Relaxed structures from a DFT study of interstitial H near the interface of GeO2 on Ge(111)

They can include metastable forms and reference structures, such as a clean host or a free molecule. Learned potentials proposed many of the starting structures, and made any amorphous part.

A periodic cell (Ge238H9O128, charge -1), relaxed in HSE06:
375
Lattice="10.0349 10.4286 0 -14.0489 10.4286 0 0.332 0.7601 27.855" pbc="T T T"
Ge -9.847 10.633 0.785
Ge 2.193 10.63 0.811
Ge -7.862 14.113 0.824
Ge 4.177 14.106 0.824
Ge -7.943 7.212 0.879
Ge 4.107 7.212 0.883
Ge -0.12 0.283 0.993
Ge 2.097 3.613 0.956
Ge -0.012 7.143 0.995
Ge -2.133 10.719 0.999
Ge 0.086 14.049 0.957
Ge -2.027 17.583 0.988
Ge -1.943 3.739 1.143
Ge -3.949 14.187 1.147
Ge -3.872 7.263 1.224
Ge 6.14 10.649 1.194
Ge -5.915 10.658 1.181
Ge -5.869 17.7 1.229
Ge -12 9.562 1.474
Ge 0.029 9.55 1.494
Ge -5.945 6.023 1.631
Ge 2.098 6.013 1.613
Ge -9.881 12.948 1.64
Ge 2.152 12.95 1.645
Ge 0.082 16.448 1.612
Ge -7.942 16.457 1.636
Ge 0.076 2.563 1.841
Ge -7.953 9.467 1.798
Ge 4.093 9.464 1.807
Ge -1.935 12.999 1.837
Ge -5.945 12.999 1.861
Ge 6.09 12.993 1.866
Ge -1.932 6.022 1.995
Ge -3.933 16.467 2.021
Ge -3.956 9.524 2.062
Ge 8.102 9.524 2.087
Ge -12.023 9.495 4.036
Ge -5.941 6.011 4.129
Ge 2.084 6.016 4.106
Ge 0.077 9.528 4.063
Ge -9.922 12.965 4.127
Ge 2.121 12.963 4.136
Ge -7.94 16.445 4.133
Ge 0.068 16.451 4.106
Ge -7.946 9.502 4.239
Ge 4.105 9.497 4.247
Ge 0.094 2.548 4.276
Ge -5.949 13.016 4.296
Ge -1.916 12.992 4.271
Ge 6.095 13.004 4.299
Ge -1.92 6.014 4.401
Ge -3.931 9.51 4.449
Ge -3.925 16.541 4.429
Ge 8.194 9.466 4.478
Ge 4.096 4.865 4.945
Ge -9.998 8.358 4.936
Ge 2.077 15.295 4.944
Ge 2.064 8.338 4.968
Ge -11.923 11.79 4.965
Ge -7.948 11.825 5.046
Ge 0.108 11.817 4.996
Ge -3.978 4.89 5.105
Ge 0.13 4.864 5.07
Ge -5.967 8.302 5.069
Ge 6.104 8.316 5.052
Ge -1.874 8.366 5.101
Ge 4.093 11.821 5.051
Ge 8.107 11.836 5.088
Ge -3.933 11.865 5.104
Ge -5.958 15.334 5.085
Ge -1.903 15.31 5.054
Ge -3.808 18.833 5.368
Ge 4.079 4.862 7.414
Ge -9.967 8.331 7.422
Ge -11.937 11.824 7.444
Ge 2.072 15.288 7.413
Ge 0.115 4.858 7.512
Ge -5.969 8.316 7.518
Ge 2.059 8.331 7.456
Ge 6.044 8.313 7.498
Ge -7.962 11.818 7.494
Ge 0.104 11.81 7.476
Ge 4.102 11.827 7.498
Ge -3.94 11.86 7.533
Ge 8.094 11.875 7.515
Ge -6.003 15.289 7.528
Ge -1.883 15.267 7.493
Ge -3.981 4.898 7.552
Ge -1.91 8.354 7.559
Ge -3.937 18.772 8.17
Ge 0.077 0.346 8.325
Ge 2.124 3.703 8.324
Ge -1.939 3.766 8.3
Ge -7.982 7.152 8.294
Ge 0.089 7.165 8.331
Ge 4.049 7.151 8.3
Ge -9.952 10.646 8.278
Ge 6.112 10.647 8.286
Ge -5.942 10.653 8.282
Ge -1.928 10.691 8.312
Ge 2.107 10.655 8.281
Ge -8.012 14.132 8.323
Ge 0.118 14.125 8.328
Ge 4.04 14.148 8.322
Ge -3.942 14.19 8.298
Ge -1.843 17.547 8.341
Ge -3.953 7.21 8.371
Ge -6.058 17.572 8.389
H -3.963 18.769 9.814
Ge -1.941 3.773 10.737
Ge -9.921 10.657 10.73
Ge -5.929 10.655 10.727
Ge 2.131 10.659 10.73
Ge 6.123 10.653 10.732
Ge -3.953 14.198 10.734
Ge 2.129 3.722 10.804
Ge -7.969 7.133 10.766
Ge 4.075 7.134 10.771
Ge -3.971 7.203 10.849
Ge 0.092 7.153 10.774
Ge -1.931 10.702 10.76
Ge 10.11 10.735 10.774
Ge -8.029 14.146 10.785
Ge 0.131 14.147 10.806
Ge 4.023 14.145 10.781
Ge -1.881 17.561 10.786
Ge -6.008 17.61 10.86
Ge -11.946 9.499 11.415
Ge 0.104 9.507 11.425
Ge -5.976 13.003 11.433
Ge 6.072 13.003 11.435
Ge 0.073 2.64 11.548
Ge -7.918 9.459 11.511
Ge 4.131 9.46 11.51
Ge -1.934 13.052 11.516
Ge -1.939 6.067 11.627
Ge -3.927 9.542 11.635
Ge 8.124 9.534 11.631
Ge -3.942 16.496 11.615
Ge -5.988 6.009 11.692
Ge 2.086 6.032 11.698
Ge -9.966 12.922 11.706
Ge 2.083 12.923 11.711
Ge -8.011 16.426 11.727
Ge 0.096 16.447 11.726
Ge -11.943 9.484 13.809
Ge 0.103 9.483 13.819
Ge -5.979 13.032 13.836
Ge 6.068 13.03 13.838
Ge -7.874 9.437 13.947
Ge 4.176 9.438 13.944
Ge -1.937 13.086 13.947
Ge 0.07 2.673 13.97
Ge -1.982 6.051 14.089
Ge 8.125 9.549 14.118
Ge -3.916 9.555 14.118
Ge -3.992 16.474 14.078
Ge -6.024 5.941 14.201
Ge 2.031 6.071 14.204
Ge -9.982 12.855 14.231
Ge 2.067 12.857 14.236
Ge -8.044 16.361 14.223
Ge 0.036 16.492 14.22
Ge -12.132 11.717 14.733
Ge -7.82 11.721 14.74
Ge -0.086 11.72 14.73
Ge 4.227 11.72 14.745
Ge -3.973 11.966 14.658
Ge 8.072 11.961 14.662
Ge -3.953 4.823 14.811
Ge -1.846 8.406 14.765
Ge -9.945 8.486 14.784
Ge 2.108 8.491 14.784
Ge -5.962 15.251 14.815
Ge -3.851 18.828 14.76
Ge -5.881 8.3 14.883
Ge 6.161 8.296 14.891
Ge -2.013 15.347 14.943
Ge 3.942 4.735 15.04
Ge -0.005 4.927 14.96
Ge 1.945 15.166 15.047
H -3.802 4.659 16.319
O -7.199 11.21 16.341
O 4.842 11.203 16.346
O -4.112 12.559 16.34
O 7.914 12.552 16.343
H -5.802 15.076 16.321
O -12.77 11.48 16.395
O -0.729 11.488 16.389
O -1.426 8.594 16.506
O -9.974 9.031 16.505
O 2.098 9.049 16.501
O -3.422 19.011 16.502
O -5.592 8.295 16.66
O 6.427 8.299 16.671
O 3.731 4.326 16.765
O 1.756 14.757 16.776
O -8.036 7.212 17.298
O 3.989 7.189 17.321
Ge -1.289 10.12 17.329
Ge -3.298 20.537 17.326
Ge 0.213 5.297 17.398
Ge -1.791 15.702 17.386
O 1.293 6.661 17.463
O -0.665 17.03 17.464
O -5.76 5.634 17.709
O -7.776 16.055 17.702
Ge -6.386 7.26 17.817
Ge 5.644 7.251 17.822
Ge -9.589 7.872 17.756
Ge 2.449 7.888 17.762
O 9.126 10.445 17.886
O -2.905 10.466 17.905
Ge -3.873 11.914 17.922
Ge 8.169 11.9 17.92
Ge -7.059 11.709 17.985
Ge 4.987 11.711 17.988
O -7.724 13.317 18.035
O 4.331 13.323 18.023
O -0.825 14.424 18.134
Ge 2.908 3.868 18.21
O 1.182 4.035 18.163
Ge 0.905 14.295 18.205
O -1.156 5.835 18.341
O -3.144 16.266 18.341
O -10.841 12.607 18.516
O 1.219 12.609 18.519
O -12.181 9.996 18.631
O -0.124 10.002 18.622
O -5.442 11.621 18.615
O 6.602 11.616 18.623
O -0.998 2.691 18.808
O -3.025 13.141 18.819
Ge -7.234 14.8 18.78
Ge 4.806 14.801 18.785
O -3.503 4.423 18.925
O -7.967 10.56 18.891
O 4.073 10.576 18.905
O -5.506 14.853 18.895
O -3.456 7.233 19.307
O -5.455 17.657 19.306
Ge -2.502 5.768 19.416
O -9.576 8.391 19.409
O 2.469 8.405 19.416
Ge -4.502 16.19 19.402
O 3.53 4.848 19.528
O -6.209 7.807 19.455
O 5.836 7.79 19.462
Ge -11.59 11.387 19.517
Ge 0.458 11.392 19.515
O 1.5 15.278 19.534
Ge -8.948 9.86 20.119
Ge 3.095 9.871 20.131
Ge -4.685 7.96 20.311
Ge -6.686 18.38 20.311
Ge -0.27 2.541 20.386
O -4.382 9.661 20.39
O 7.656 9.654 20.394
Ge -2.276 12.978 20.387
O -7.876 14.818 20.403
O 4.148 14.806 20.4
O 1.125 1.518 20.466
O -0.886 11.948 20.45
O -10.301 10.859 20.557
O 1.737 10.866 20.568
Ge -9.528 15.03 20.929
Ge 2.498 15.026 20.929
O 0.266 4.058 21.022
O -1.729 14.49 21.024
O -2.079 5.601 21.084
O -4.088 16.005 21.071
O -3.578 12.328 21.349
O 8.456 12.323 21.339
O -8.011 9.581 21.544
O 4.028 9.594 21.558
O 0.457 6.735 21.713
Ge -4.147 10.735 21.732
Ge 7.889 10.731 21.733
O -1.568 17.178 21.704
O -4.819 7.129 21.846
O -6.816 17.555 21.85
Ge -0.572 5.31 21.915
O 4.55 6.019 21.93
O -10.076 13.679 21.883
O 1.955 13.674 21.886
Ge -2.58 15.742 21.909
O 2.535 16.443 21.93
O 0.23 9.518 22.598
O -2.835 9.977 22.598
O 9.205 9.983 22.602
O -5.635 10.863 22.615
O 6.407 10.871 22.622
O -1.779 19.959 22.601
Ge -6.157 6.642 22.855
Ge 5.891 6.645 22.856
Ge 0.817 7.906 22.934
Ge -1.2 18.344 22.928
Ge -8.151 9.026 23.188
Ge 3.896 9.028 23.2
H -0.839 4.935 23.349
O -9.542 7.98 23.285
O 2.508 7.978 23.296
H -2.85 15.373 23.345
O 0.068 12.249 23.392
O -11.968 12.261 23.393
H -5.467 11.117 23.531
H 6.581 11.122 23.539
Ge -10.662 13.408 23.493
Ge 1.371 13.399 23.496
O -6.79 8.047 23.658
O 5.263 8.053 23.657
O -5.672 5.423 24.042
Ge -12.003 10.616 23.958
Ge 0.036 10.603 23.954
O -7.675 15.854 24.043
O 2.765 4.451 24.198
O 0.748 14.869 24.2
O -0.105 7.456 24.35
Ge -2.884 9.792 24.308
O -2.115 17.889 24.345
Ge -4.889 20.225 24.312
O -8.08 10.326 24.353
O 3.962 10.321 24.375
O -3.292 8.134 24.562
O -9.409 12.819 24.567
O 2.623 12.809 24.573
O -5.283 18.564 24.565
O -1.351 10.28 24.927
O -3.358 20.726 24.928
O -4.07 10.886 24.966
O 7.966 10.88 24.973
O -10.75 10.341 25.139
O 1.286 10.327 25.138
Ge -9.255 11.218 25.278
Ge 2.776 11.21 25.289
O -2.091 3.102 25.761
Ge 2.919 5.067 25.818
Ge -5.878 5.476 25.788
Ge 0.41 6.764 25.845
O -4.09 13.531 25.768
Ge 0.904 15.492 25.817
Ge -7.879 15.91 25.79
Ge -1.599 17.191 25.837
O -0.161 5.119 25.916
O -2.838 5.769 25.897
O 2.137 6.617 25.941
O -2.166 15.545 25.902
O -4.842 16.199 25.901
O 0.128 17.045 25.933
Ge -3.563 7.332 26.063
Ge -5.562 17.764 26.067
O 4.516 5.531 26.273
O -5.263 7.027 26.307
O 2.503 15.951 26.271
O -7.263 17.461 26.304
Ge -3.935 11.905 26.375
Ge 8.097 11.906 26.378
Ge -1.712 4.605 26.58
Ge -3.712 15.037 26.583
O -7.226 14.707 26.891
O 4.81 14.702 26.89
O 2.356 3.978 27.05
O -8.87 11.365 26.952
O 3.137 11.355 26.969
O -0.146 7.778 27.123
O 0.343 14.406 27.053
O -2.165 18.194 27.118
O -0.399 1.323 27.183
H -7.622 8.118 27.216
H 4.418 8.122 27.22
O -2.396 11.736 27.181
O -5.344 11.424 27.27
O 6.689 11.433 27.278
O -3.114 8.374 27.364
O -5.119 18.811 27.365
